First-principles data

compound, theory, remark, "vibrational specific heat (harmonic, T = 100 K) [J/g·K]", "vibrational specific heat (harmonic, T = 150 K) [J/g·K]", "vibrational specific heat (harmonic, T = 200 K) [J/g·K]", "vibrational specific heat (harmonic, T = 250 K) [J/g·K]", "vibrational specific heat (harmonic, T = 300 K) [J/g·K]", "vibrational specific heat (harmonic, T = 400 K) [J/g·K]"
amorphous iron-phosphorus (80 at.% Fe and 20 at.% P), DFT (r2SCAN), a learned potential made the glass, 0.251, 0.346, 0.397, 0.426, 0.444, 0.463